First-principles data

1. fcc Pb: r2SCAN cohesive energy 2.81 eV per atom; vs observed: cohesive energy = 195 kJ/mol (atomisation enthalpy)
2. cubic Cs2AgBiCl6: r2SCAN cohesive energy 3.00 eV per atom
3. B3 K1 O5 in P2_1/c: r2SCAN cohesive energy 6.32 eV per atom
4. inverse Heusler Fe2CoSi in F-43m, structure from r2SCAN relaxation: RPA cohesive energy 4.57 eV per atom
5. B2 Bi4 O9 in P2_1/c: r2SCAN cohesive energy 4.90 eV per atom
6. P2 Se5 in P2_1/c: r2SCAN cohesive energy 2.82 eV per atom
7. hydroxyl topaz (Al2SiO4(OH)2) in Pnma: r2SCAN cohesive energy 5.65 eV per atom
8. Bi2 Cl8 Hg3 S2 in C2/m: r2SCAN cohesive energy 2.35 eV per atom
9. Cs1 Gd1 Te3 Zn1 in Cmcm: r2SCAN cohesive energy 3.47 eV per atom
10. Na2ZnSn2S6 in Fdd2: r2SCAN cohesive energy 3.37 eV per atom
11. orthorhombic PbCl2: r2SCAN cohesive energy 3.20 eV per atom; vs observed: cohesive energy = 2.74 eV per atom (heats of formation)
12. Gd1 Pt1 in Pnma: r2SCAN cohesive energy 6.12 eV per atom
13. MgCu2-type ZrZn2: r2SCAN cohesive energy 3.24 eV per atom
14. Fe2 O9 Se3 in P6_3/m: r²SCAN+rVV10 cohesive energy 4.25 eV per atom
15. Cl1 Nb1 O8 Pb2 Se2 in P2_1: r2SCAN cohesive energy 4.49 eV per atom
16. Cl4 Zr1 in P2/c: r2SCAN cohesive energy 4.28 eV per atom; vs observed: cohesive energy = 4.28 eV per atom (heats of formation)
17. bcc W: r2SCAN cohesive energy 7.97 eV per atom; vs observed: cohesive energy = 203 kcal/mol (heat of sublimation)
18. rock salt CsF in Fm-3m: r2SCAN cohesive energy 3.64 eV per atom; vs observed: cohesive energy = 688 kJ/mol (atomization energy of the solid, per formula unit)
19. Mn1 Pd1 in Pm-3m, structure from r2SCAN relaxation: RPA cohesive energy 3.60 eV per atom
20. Bi1 Cu1 O1 Se1 in P4/nmm: r2SCAN cohesive energy 3.60 eV per atom
21. HgCr2Se4 in Fd-3m: r²SCAN+rVV10 cohesive energy 3.42 eV per atom
22. zircon LuVO4: r²SCAN+rVV10 cohesive energy 6.78 eV per atom
23. half-Heusler TiNiSn in F-43m, on the r2SCAN structure: diffusion Monte Carlo cohesive energy 4.18 eV per atom
24. cubic CdF2: r²SCAN+rVV10 cohesive energy 3.56 eV per atom; vs observed: cohesive energy = 3.32 eV per atom (heats of formation)
25. α-CdSO4, structure from r2SCAN relaxation: RPA cohesive energy 3.77 eV per atom
26. rock salt NbC: r2SCAN cohesive energy 7.66 eV per atom; vs observed: cohesive energy = 8.16 eV per atom (NaCl type)
27. delafossite LaCuO2 in R-3m: r2SCAN cohesive energy 5.87 eV per atom
28. tetragonal TlInTe2: r²SCAN+rVV10 cohesive energy 2.98 eV per atom
29. β-Ga2Se3 in Cc: r2SCAN cohesive energy 3.35 eV per atom; vs observed: Ga2Se3 (phase not stated): cohesive energy = 3.37 eV per atom (heats of formation)
30. L12 FePt3 in Pm-3m: r2SCAN cohesive energy 5.73 eV per atom
31. Ba3 Bi2 O9 Te1 in P-3c1: r²SCAN+rVV10 cohesive energy 4.84 eV per atom
32. Cl4 W1 in C2/m: r²SCAN+rVV10 cohesive energy 3.84 eV per atom; vs observed: cohesive energy = 3.76 eV per atom (heats of formation)